Q: What does LDA give for a 2D form of Sn₂GeSe₆?
A: The electron affinity χ is 5.76 eV.

Task: estimate the PBE result for the (11-20) surface of titanium niobium nitride TiNbN₂ (P-6m2) (4.4 Å thick layer).
Answer: work function Φ 3.39 eV

Q: What does SevenNet-0 (machine-learned potential) give for Ba2ZrSi2O8 (P4bm)?
A: The atomic volume is 16.0 Å³ per atom.

Task: estimate the PBEsol result for the Mn-Fe-Co compound Mn₂Fe₂Co (C2/m).
Answer: atomic volume 10.7 Å³ per atom

Task: estimate the r2SCAN result for the (010) surface of hafnium cobalt nickel silicide HfCoNiSi₂ (C2/m) (3.7 Å thick layer).
Answer: surface formation energy 2.32 J/m²

In experiments on Al0.5In0.5N (alloy, wurtzite, P63mc), the optical gap is 2.56 eV (film, sputtered on sapphire, degenerate n-type 10^20-10^21 cm-3, Burstein-Moss shifted).
Task: estimate the HSE06 result for ordered Al₀.₅In₀.₅N (R3m).
Answer: calculated widest band gap in the vicinity of the Fermi level 1.948 eV and calculated energy gap between occupied and unoccupied states 1.948 eV

Task: estimate the r2SCAN result for ordered Cd₀.₄Hg₀.₆Se₀.₄Te₀.₆(010) surface (Cm) (6.9 Å thick layer).
Answer: electron affinity χ 4.10 eV

Q: What does Stillinger-Weber (force field) give for Hg2ZnSTe2 (Imm2)?
A: The atomic volume is 28.6 Å³ per atom.